Q³ α-cristobalite SiO2(101) surface (4.9 SiOH nm⁻²), band of the Y-O stretch of OH bonded to Y (one mode per cell) at the reacting site before the step Y-O-H* + HfCl4 → Y-O-HfCl3* + HCl (earlier: YCp3 binds at O-H and loses Cp as CpH, then H2O replaces the grafted group's Cp with OH, releasing CpH (twice)), simulation cell of 1.6 nm² / PBEsol (remark: not checked against measurements; one OH had gained or lost an atom beforehand, which the equation doesn't show; less sure, as it couples to atoms that were held; rough, from few k-points) / IR band intensity per simulation cell (sum over both field directions parallel to the surface) 91 km/mol